Formula  System  Functional  Remark  Change in Si 2p binding energy on introducing the defect (initial-state model, 2-atom average at 1.6 Å from the defect centre) [eV]  Initial-state Si 2p binding energy shift due to the defect, for a single atom 2.8 Å from the defect centre [eV]  Initial-state Si 2p binding energy shift due to the defect, for a single atom 2.9 Å from the defect centre [eV]  Initial-state Si 2p binding energy shift due to the defect, for a single atom 3.0 Å from the defect centre [eV]  Initial-state Si 2p binding energy shift due to the defect, for a single atom 3.1 Å from the defect centre [eV]  Initial-state Si 2p binding energy shift due to the defect, for a single atom 3.2 Å from the defect centre [eV]
compressively strained SiO2/Si(001) (1.5% biaxial)  interstitial H (charge +1; 8.1 Å into the Si from the interface; nearest its centre are H at 0.0 Å, Si at 1.6 Å and Si at 1.6 Å) in a stack  PBEsol on HSE06 geometries  atoms' shifts narrowly missed their lab check; one small model of the interface  0.95  0.34  0.35  0.36  0.37  0.39